DFT results

[r²SCAN with independent particles and HSE06's gap, at 1550 nm] Na3Ga3S4 (C2/m, #12), gap: HSE06, wavelength: 1550, thickness: 500: real part of the refractive index at 1550 nm (provided the direct gap exceeds the photon energy) = 2.42, birefringence at 1550 nm (if below the direct band gap) = 0.304
[r²SCAN with independent particles and HSE06's gap, at 1550 nm] ordered LiCd0.75Zn0.25P (I-42m, #121), gap: HSE06, wavelength: 1550, thickness: 500: real part of the refractive index at 1550 nm (provided the direct gap exceeds the photon energy) = 3.01, birefringence at 1550 nm (if below the direct band gap) = 0.006
[r²SCAN with independent particles and r²SCAN's gap, at 1550 nm] Ga6S7 (P-3m1, #164), gap: own, wavelength: 1550, thickness: 500: real part of the refractive index at 1550 nm (provided the direct gap exceeds the photon energy) = 2.56, birefringence at 1550 nm (if below the direct band gap) = 0.005
[r²SCAN with independent particles and HSE06's gap, at 1550 nm] ordered In0.5Ga1.5Se3 (P1, #1), gap: HSE06, wavelength: 1550, thickness: 500: real part of the refractive index at 1550 nm (provided the direct gap exceeds the photon energy) = 2.64, birefringence at 1550 nm (if below the direct band gap) = 0.027